{"formula": "H-transfer step from adsorbed CH2CHCHC to the Ru(10-11) surface, CH2CHCHC* → CHCHCHC* + H*", "xc": "harmonic transition-state theory on RPBE//rev-vdW-DF2", "log₁₀ of the forward rate constant k_f (s⁻¹) at 200 °C": 9.9, "log₁₀ of the forward rate constant k_f (s⁻¹) at 300 °C": 10.5, "log₁₀ of the forward rate constant k_f (s⁻¹) at 400 °C": 10.9, "log10 k_b (s⁻¹ per site, unit coverages) at 300 °C": 6.4}